[r2SCANh] monoclinic O6 Sc2 W1 (space group P2/c): computed direct band gap = 4.51 eV, density = 6.31 g/cm³
[r2SCAN+U] monoclinic Fe1 Mg1 O12 V4 (space group C2/c), temperature: 300 (remark: without scattering by spins): largest eigenvalue of κ_lat (r2SCAN+U, phonon BTE, T = 300 K) = 1.41 W/m-K, directionally averaged isotopically pure lattice thermal conductivity κ_lat at 300 K from the Boltzmann transport equation with r²SCAN+U = 1.32 W/m-K, κph,a (300 K, r2SCAN+U BTE) = 1.21 W/m-K, lattice contribution to the thermal conductivity along b at 300 K (Peierls–Boltzmann equation, r2SCAN with a Hubbard U correction) = 1.41 W/m-K, κL along c at 300 K (r2SCAN+U, phonon BTE) = 1.29 W/m-K
[Boltzmann equation in r2SCAN] ZnBeTe2 (space group P-4m2), temperature: 300: directionally averaged lattice thermal conductivity κL at 300 K from the r2SCAN phonon BTE = 20.10 W/m-K, lowest directional κL at 300 K (r2SCAN, phonon BTE) = 17.70 W/m-K, κL,max/κL,min at 300 K (r2SCAN, BTE) = 1.20, ⟨Γ/ω⟩ (phonon BTE, r2SCAN, 300 K) = 0.52 %, wave-like tunneling fraction of the lattice thermal conductivity at 300 K from the Boltzmann transport equation with r2SCAN = 0.20 %
[r2SCAN's bands fitted to HSE06's (with spin-orbit coupling)] orthorhombic Ga1 Te6 Y3 (space group Cmc2₁), temperature: 900, bands: hse06, carriers: holes, doping: 19: Eg of the adopted band structure in HSE06 with spin-orbit interaction = 1.21 eV
[Slack's formula on r2SCAN's elastic constants] orthorhombic Ba2 O9 Re2 (space group Pnma): κ_lat at 300 K from Slack's equation = 0.3 W/m-K
[r2SCAN+U] tetragonal Bi2 O7 Ti2 (space group P4₁2₁2): enthalpy of formation = -2.43 eV atom⁻¹
[DFT (r2SCAN)] tetragonal N7 Sc6 Zr1 (space group I4/mmm): enthalpy of formation = -2.17 eV atom⁻¹
[Boltzmann equation in PET-MAD, on a structure that the potential relaxed and DFT didn't] tetragonal Ge1 O4 Si1 (space group I4̄), temperature: 300, grain: 20: mean phonon thermal conductivity κph at 300 K and 20 nm grain size from the Boltzmann transport equation with a machine-learned interatomic potential = 5.98 W/m-K
[hybrid DFT (HSE06)] rhombohedral Cd3 Cu9 S13 Sb3 Sn1 (space group R3): mean atomic volume = 20.9 Å³ per atom
[the Bethe-Salpeter equation (on r2SCAN's bands, from G0W0's gap)] NaDy2TaO6 (space group R3), gap: G0W0 (remark: 4f levels left out): computed excitation energy of the lowest bright exciton (using the G0W0 quasiparticle gap) = 5.47 eV
[DFT (r2SCAN)] Heusler ScNi₂Sn (space group Fm3̄m): K0 = 142 GPa
[DFT (r2SCAN)] cubic Au1 Na1 (space group Fm3̄m): rigidity modulus = 7 GPa, Young's modulus (Y) = 18 GPa